Calculated properties

DFT-r2SCAN gives Cl<sub>3</sub>In<sub>2</sub>Mn<sub>2</sub>N<sub>3</sub> (space group #187) (in the unit cell of Y<sub>2</sub>Mn<sub>2</sub>N<sub>3</sub>Cl<sub>3</sub>) a magnetic moment per atom of 0.72 Bohr magnetons per atom.
DFT (LDA) gives an atomically thin sheet of PbS (in the unit cell of PbSe) a CBM depth below vacuum of 3.40 eV.
DFT-PBEsol gives Cu<sub>3</sub>Se<sub>2</sub>Te (space group #156) (ε<sub>biax</sub> = +1% in the (0001) plane) a V/N of 20.6 Å^3/atom.
r²SCAN+D3(BJ) predicts that As<sub>2</sub>Ga<sub>3</sub>P (space group #44) has a theoretical minimum direct band gap of 1.473 eV.